First-principles data

Crystal & System & Functional & Remark & Result \\
\hline
NH₂N(ads) → NHN(ads) + H(ads) on the Ir(100) surface & - & harmonic transition-state theory on optB88-vdW//rev-vdW-DF2 & the same calculation in rev-vdW-DF2 missed its lab check on barriers & log10(k_f/s⁻¹) at 200 °C 5.3; log10(k_f/s⁻¹) at 300 °C 6.5; log10(k_f/s⁻¹) at 400 °C 7.4; 300 °C reverse rate constant per site at unit coverages, log10(k/s⁻¹) 1.5 \\
dissociation of adsorbed MoO₂F₂ into adsorbed MoO₂F and F on NH-precovered Mo(110) (10.7 NH per nm²) & 1.12 nm² cell & harmonic transition-state theory on rev-vdW-DF2 & this method missed its lab check on clean surfaces' barriers; the layer rearranges into a higher form than its reference, and a lower one may exist; the barrier may be too high, as the path starts above the reactants' lowest state; may be too fast, as any rise to the separated fragments isn't counted & log10(k_f/s⁻¹) at 200 °C 2.6; log10(k_f/s⁻¹) at 300 °C 4.4; log10(k_f/s⁻¹) at 400 °C 5.7 \\
reaction Rh(MeCp)(chd)* + O* → Rh(MeCp)* + cyclo[CH(O)CHCH2CH2CHCH]* on Rh(211) precovered with 7.9 O per nm² & 1.78 nm² cell, chd: 1,3-cyclohexadiene & harmonic transition-state theory on optB88-vdW//rev-vdW-DF2 & the same calculation in rev-vdW-DF2 missed its lab check on clean surfaces' barriers; the layer rearranges into a higher form than its reference, and a lower one may exist; an adsorbate's ring lies on the surface, and has nearly left its metal; the barrier may be too low, as DFT didn't follow the whole path; an earlier saddle may be higher; may be too fast, as any rise to the separated fragments isn't counted & log10 of the site-normalized forward rate constant in s⁻¹ at unit coverages, 200 °C 2.1; log10 of the site-normalized forward rate constant in s⁻¹ at unit coverages, 300 °C 4.0; log10 of the site-normalized forward rate constant in s⁻¹ at unit coverages, 400 °C 5.3 \\
RuOF₄* + Al* → RuOF₃* + AlF* over Ru(0001) at an Al precoverage of 13.8 per nm² & 1.02 nm² cell & harmonic transition-state theory on RPBE//rev-vdW-DF2 & an adsorbed state may be short-lived; it may split as it lands; the surface itself rearranges; the barrier may be too high, as the path starts above the reactants' lowest state; the barrier may be too low, as DFT didn't follow the whole path; may be too fast, as any rise to the separated fragments isn't counted & log10 of the site-normalized forward rate constant in s⁻¹ at unit coverages, 200 °C -3.1; log10 of the site-normalized forward rate constant in s⁻¹ at unit coverages, 300 °C -0.2; log10 of the site-normalized forward rate constant in s⁻¹ at unit coverages, 400 °C 1.9 \\
the reaction AlI3* → AlI2* + I* on Al-terminated NiAl(100) & - & harmonic transition-state theory on rev-vdW-DF2 & this method missed its lab check on barriers; it probably has a faster way to split & log10(k_f/s⁻¹) at 200 °C 10.8; log10(k_f/s⁻¹) at 300 °C 11.0; log10(k_f/s⁻¹) at 400 °C 11.1; log10 of the reactive sticking probability at 300 °C 0.0 \\
reaction ZrCp2Cl2* + AlI3* → ZrCp2Cl* + AlClI3* on Al-terminated D023-ZrAl3(110) & - & harmonic transition-state theory on RPBE//rev-vdW-DF2 & a lower minimum lies just before the saddle; only an estimate, as no saddle converged; further bonds break past the saddle & log10 of the site-normalized forward rate constant in s⁻¹ at unit coverages, 200 °C 5.1; log10 of the site-normalized forward rate constant in s⁻¹ at unit coverages, 300 °C 6.4; log10 of the site-normalized forward rate constant in s⁻¹ at unit coverages, 400 °C 7.3 \\